Crystal & Space group & System & Functional & Remark & Result \\
\hline
F-terminated α-Al2O3(0001) (15.3 F/nm²) & - & ligand transfer F* + Zn(CH3)2 → CH3* + ZnF(CH3), which hands CH3 to a top Al atom (originally bonded to 3 O and 3 F), A = 1.37 nm² per surface cell & RPBE//r2SCAN+rVV10 & r2SCAN+rVV10 missed its lab check on barriers; a surface atom is also pulled from its site; the product has a lower form & overall activation barrier including product desorption (maximum energy increase from any state to a subsequent one) 2.21 eV \\
B1 MgO with 4 substitutional Be on the Mg sublattice per 16-formula-unit supercell & - & one quasi-random cell, (111) film clamped to the lattice of VN, space group P1, pseudocubic axes a ≤ b ≤ c & r2SCAN+rVV10 & not checked against measurements; for one orientation of the dopants & a 4.093 Å; cell parameter along the b axis 4.118 Å; cell length c 4.193 Å; formula-unit volume 17.66 Å³; greatest deviation of any interaxial angle from 90° 2.0 ° \\
an adlayer of CH on Al-terminated θ-CuAl2(001) & - & 1.46 nm² cell & rev-vdW-DF2 & not checked against measurements; the surface itself rearranges & ΔEf per adsorbate at 9.6 nm^-2 vs. CH4(g) and H2(g), mean 1.04 eV \\
the gas-phase dissociation nOctSH → CH3CH2CH2CH2CH2CH2CH2 + CH2SH & - & parent molecule: 1-octanethiol & PBE0-D3(BJ)//ωB97X-D3(BJ) & not checked against measurements & BDE(0 K) 3.39 eV \\
clean Ru(0001) & - & W atom (bonded to 6 C, and to 2 Ru of the surface) of intact adsorbed W(CO)6, areal coverage of 0.99 per square nanometer & RPBE ΔSCF on r2SCAN+rVV10 geometries & its lab check passed, but had no case like this; its calibration, in a metal, may not carry over; at best metastable, as a reacted form is lower; less sure for a transition metal in a compound & binding energy Eb of the tungsten 4f7/2 level with respect to the Fermi energy after calibration to one experimental line 31.35 eV \\
Si(001)-(2×1) slab with the remaining surface sites passivated by hydrogen & - & band of the antisymmetric B-H stretch of BH2 bonded to two Si (one mode per cell) at the reacting site after the step B2H6(g) → BH3* + BH3(g) (at the two atoms of one dimer (bare Si and bare Si)), A_cell = 2.4 nm² & DFT (PBEsol) & not checked against measurements; the product may have lower forms & per-cell infrared absorption intensity for light polarized normal to the surface 0.0 km/mol \\
cubic ZnSe & - & interstitial hydrogen next to a vacant selenium site, C2v-symmetric defect, net charge +1 & RPBE at r2SCAN's lattice & - & mean bond length d_H–Zn from the defect H to its 2 nearest Zn atoms (64-atom host supercell, 1×1×1 k-mesh) 1.776 Å \\
*SiH2I2 → *SiHI2 + *H on t-WSi2(112) (tetragonal phase, Si-terminated) & - & - & harmonic transition-state theory on r2SCAN+rVV10//rev-vdW-DF2 & the same calculation in rev-vdW-DF2 missed its lab check on barriers & log10 of the rate constant of the forward reaction in s⁻¹ at 200 °C 10.4; log10 of the rate constant of the forward reaction in s⁻¹ at 300 °C 10.8; log10 of the rate constant of the forward reaction in s⁻¹ at 400 °C 11.1; log10 of the backward rate constant in site⁻¹ s⁻¹ at 300 °C and unit coverages -1.8; log10 of the reaction probability per incident gas molecule at 300 °C -0.7 \\
gaseous CH3OCH2CH2OCH2 & - & - & ωB97M-V//ωB97X-D3(BJ) & not checked against measurements & adiabatic ionisation energy to the rearranged cation 6.13 eV \\
Si-rich a-SiN:H with 13 at.% H (Si52N56H16 model) & - & reaction Si-N + NH3 → Si-NH2 + H-N of one molecule with one Si-N bond, at one 1.78 Å bond picked for a low transition state, with the attacked Si bonded to 3 N and 1 Si, and the leaving N to 3 Si at angles of 103° and 113° to the bond, before the molecule comes & r2SCAN+rVV10 & the glass is a bond-switching model & net charge on the attacked Si by Bader partitioning 2.72 e; leaving N Bader charge -2.29 e \\
(110)-oriented AlCu surface & C2/m, #12 & outer planes as cut: Al/Al/Al/Cu at depths of 0.0/0.5/0.9/1.4 Å, axes: 12.1 × 4.1 × 6.9 Å & optB88-vdW//rev-vdW-DF2 & not checked against measurements; the surface reconstructs far from this termination & vacuum work function 4.37 eV \\
AlRu & Pm-3m, #221 & cleavage along the (111) plane, cleavage between adjacent Ru and Al planes spaced 0.86 Å apart & r2SCAN meta-GGA & r2SCAN probably overstates the clean faces' magnetism & decohesion energy without relaxation at a separation of 0.15 Å beyond the equilibrium interplanar spacing 0.151 J/m^2; decohesion energy without relaxation at a separation of 0.3 Å beyond the equilibrium interplanar spacing 0.515 J/m^2; decohesion energy without relaxation at a separation of 0.45 Å beyond the equilibrium interplanar spacing 0.996 J/m^2; decohesion energy without relaxation at a separation of 0.6 Å beyond the equilibrium interplanar spacing 1.528 J/m^2; decohesion energy without relaxation at a separation of 0.64 Å beyond the equilibrium interplanar spacing 1.674 J/m^2; decohesion energy without relaxation at a separation of 0.8 Å beyond the equilibrium interplanar spacing 2.245 J/m^2 \\
amorphous multicomponent oxide with In, Ga and Zn cations in a mole ratio of 3:1:2 & - & O atom (of a hydroxyl; neighbours Ga at 1.84 Å (which has 4 O), In at 2.21 Å (6 O); H at 0.966 Å; 0.97 Å from the defect) at interstitial H (charge -1; as a hydroxyl; nearest metals Ga at 2.3 Å, In at 2.7 Å, In at 2.7 Å, Zn at 3.1 Å and In at 3.2 Å) & LAK on r2SCAN geometries & such values missed their lab check; a learned potential made the glass; metals trap two of the electrons, and in HSE06 such forms are almost never as stable as charge +1; includes a lasting rearrangement of the glass; the sign means little, as η is near 1 & ¹⁷O quadrupolar coupling constant C_Q 6.48 MHz; asymmetry ηQ of the quadrupole coupling tensor 0.97 \\
reaction CH* → C* + H* on Al-terminated Al3Ta(110) & - & - & r2SCAN+rVV10//rev-vdW-DF2 & the same calculation in rev-vdW-DF2 missed its lab check & barrier height from the adsorbed reactant to the transition state 1.91 eV \\
molybdenite (MoS2) & P63/mmc, #194 & sulfur-site nitrogen next to sulfur-site carbon, 2H polytype, at the measured lattice, charge -1, atom: N with 1 C at 1.58 Å and 3 Mo at 2.04 Å, part of the defect & PBEsol ΔSCF on r2SCAN geometries & such values missed their lab check & N 1s core-level shift with respect to N_S in the -1 charge state 1.21 eV \\
C & Fd-3m & Al on C's site, charge +1, 2 unpaired electrons & r2SCAN meta-GGA & rough, as its spin state depends on the k-points & Al displacement from the ideal lattice site 0.01 Å \\
hydroxylated m-ZrO2(-111) with 4.5 bridging OH/nm² & - & reaction O-H* + HfCp(NMe2)3 → O-Hf(C5H5)(NMe2)2* + HNMe2 (HfCp(NMe2)3 = (cyclopentadienyl)tris(dimethylamido)hafnium), lateral cell area 1.33 nm², under 10 Pa of gas & transition-state theory on r2SCAN+rVV10 & not checked against measurements; a lower, reacted state exists & kB T² d ln k_des/dT for the gaseous product at 250 °C 1.25 eV; log10(A_des / s⁻¹) for the gaseous product at 250 °C 17.8; log10 of the desorption rate constant of the gaseous product in s⁻¹ at 250 °C 5.7 \\
pristine monoclinic HfO2(-111) & - & surface O atom (bonded to 3 Hf, and to Hf of the adsorbate; 0.4 Å below the adsorbate-free surface's top heavy atom) beside intact adsorbed HfCl4, areal coverage of 0.76 per square nanometer & r2SCAN on r2SCAN+rVV10 geometries & partly dissociated, with a bond stretched by over 18% & ground-state partial charge on O from Bader analysis -1.33 e; Bader charge of O with the core hole (hole charge included) -0.82 e \\
the reaction MoO2Cl2(g) + 2/3 NH3(g) → Mo(s) + 1/3 N2(g) + O2(g) + 2 HCl(g) & - & - & ωB97M(2) with measured sublimation enthalpies & the same calculation in ωB97M-V missed its lab check & enthalpy of reaction at 298 K 5.06 eV \\
Ni-terminated δ-Ni2Si(100) with a flat, clean surface & - & cut with its top layer 0.63 Å above the next (Ni) layer, termination variant 1, primitive surface cell & r2SCAN meta-GGA & - & Δd12/d12 3.2 % \\
ZrHfO4 & P-1, #2 & zirconium-site phosphorus, ordered alloy & DD-RSH-CAM & this method missed its lab check & charge-state transition level (+1/-1) referenced to the VBM 3.98 eV; charge-state transition level (+1/-1) under the CBM 2.53 eV \\
solid Cu(C4H2Cl6N3)2 (C4H2Cl6N3 has SMILES N=C(N=C([NH-])C(Cl)(Cl)Cl)C(Cl)(Cl)Cl) & - & molecular crystal, SG P-1, 1 f.u./primitive cell & PBE0-D4//rev-vdW-DF2 & the same calculation in rev-vdW-DF2 missed its lab check on differences between like compounds; melting and decomposition are ignored; this method overstates metal-organics' vapor pressures, on average over tenfold; a very soft mode may overstate the entropy and pressure & log10 VP (Pa, 25 °C) -8.6; log10 VP (Pa, 200 °C) 1.6; log10 VP (Pa, 250 °C) 3.3; log10 VP (Pa, 300 °C) 4.6; sublimation point at 1 Torr 487 K \\
bilayer of a-SiO2 on top of a-InGaZnO4 & - & Zn atom (bonded to 4 O at 1.90 to 2.05 Å; 2.4 Å from the defect's centre; 3.8 Å into the amorphous InGaZnO4 from the interface) at interstitial H (charge +1; 6.0 Å into the amorphous InGaZnO4 from the interface) in a stack & PBEsol ΔSCF on HSE06 geometries & atoms' shifts narrowly missed their lab check; one small model of the interface & ΔEB(Zn 2p) relative to the same atom in the defect-free system 0.53 eV; Zn 2p ΔBE, initial-state part (with defect minus without, same atom) 0.47 eV; final-state component of the Zn 2p CLS vs. the same atom in the defect-free cell 0.06 eV \\
SnO2 (P42/mnm) with F on 2.08% of the O sites (1.1×10²¹ cm⁻³) & - & periodic array of neutral dopants, at the undoped r2SCAN lattice, no spin-orbit coupling & HSE06 on r2SCAN geometries & not checked against measurements & Fermi level position above the conduction band edge of the undoped host in the rigid-band approximation (RBA) at the same electron count 1.317 eV; N(EF) of the undoped host with rigid bands filled to the same electron concentration 1.7e+21 per eV per cm³ \\
amorphous InGaZnO4 with 6.9 OH per nm² & - & N atom (in C6H18HfN3; bonded to 2 C and Hf; one of 2 alike) of the adsorbed product of the step O-H* + Hf(NMe2)4 → O-Hf(NMe2)3* + HNMe2, coverage 0.86 per nm² & HSE06 ΔSCF on r2SCAN+rVV10 geometries & its lab check passed, but had no case like this; one small patch, and a learned potential made the glass; the surface is metastable, as it has a lower form; the product may have lower forms & N 1s core-electron binding energy (CEBE) from the adsorbate-free substrate's vacuum level on a scale anchored to one measured line 402.42 eV \\
cleavage of the WCl–S bond in gas-phase WSCl & - & - & PBE0-D3(BJ)//ωB97X-D3(BJ) & not checked against measurements & BDE(0 K) 5.47 eV \\
Pca2₁ HfO2 with 3.12% Gd on cation sites and 1.56% F on anion sites & - & stress-free, Hf31GdO63F SQS supercell, one configuration & HSE06 hybrid DFT & not checked against measurements; 4f levels left out & computed band-gap energy (counting any defect levels) 6.10 eV \\
amorphous As2Se3 & - & reaction As-Se + H2O → As-OH + H-Se of one molecule with one As-Se bond, mean over 3 typical bonds & r2SCAN on r2SCAN+rVV10 geometries & the same calculation in r2SCAN+rVV10 missed its lab check on reaction energies; a learned potential made the glass; at some sites the attacked bond doesn't fully break & product-state energy with the free molecule plus empty glass as the zero of energy (negative = more stable) 0.91 eV \\
(2×1)-reconstructed Si0.5Ge0.5(100) surface with every dimer atom capped by a single H, after adsorbing 1.6 × 10¹⁴ O atoms/cm² & - & A = 1.23 nm² per surface cell & r2SCAN+rVV10 & a rebuilt layer, which a real surface needn't reach; one random arrangement of the alloy & broken back-bond count per simulation cell 2 \\
gas-phase ion-pair formation e⁻ + ZrF4(OMe2) → ZrF3(OMe2)⁺ + F⁻ + e⁻ & - & - & B2GP-PLYP-D3(BJ)//ωB97X-D3(BJ) & not checked against measurements & 0 K thermochemical threshold energy 9.12 eV \\
clean Cu(100) & - & ordered monolayer of the thiol C10H5F17S (R-SH → RS* + ½ H2, R = 1H,1H,2H,2H-perfluorodecyl), 2.63 × 10¹⁴ molecules/cm², 1 per cell & rev-vdW-DF2 & this kind of calculation missed its lab check; without the metal adatoms that real thiolates bind; such tilts were far too large & θ_tilt of the chains (vs surface normal) 50 ° \\
gas-phase reaction Y(tBu)3 → Y(tBu)2 + tBu & - & - & a collision-limit estimate on CCSD(T)//PBE0-D3(BJ) & not checked against measurements & maximum possible log10 k∞ at 200 °C, k∞ in s⁻¹ -6.9; maximum possible log10 k∞ at 300 °C, k∞ in s⁻¹ -2.1; maximum possible log10 k∞ at 400 °C, k∞ in s⁻¹ 1.2 \\